Computed values

When Cd1 Ge1 I4 (No. 10) is calculated with rVV10, the volume is 37 Å³/atom.

We ran DFT-r2SCAN on Ca2MnO3 (P-3m1) and found that its volume is 13 Å³/atom.

When Cu1 Nb1 O6 V1 (No. 1) is calculated with BEEF-vdW, the volume is 14 Å³/atom.

When Ca2 La1 Se6 Ta1 (No. 148) is calculated with GAM, the volume is 30 Å³/atom.

We ran DFT-HSE06 on F3 K1 Li2 (No. 71) and found that its volume is 12 Å³/atom.

When Cu1 Mg1 O2 (No. 123) is calculated with DFT-PBEsol, the volume is 10 Å³/atom.

When La1 Na1 S1 Se1 (No. 160) is calculated with DFT-PBEsol, the volume is 26 Å³/atom.

When Au1 Cs2 I1 (No. 123) is calculated with WC, the volume is 41 Å³/atom.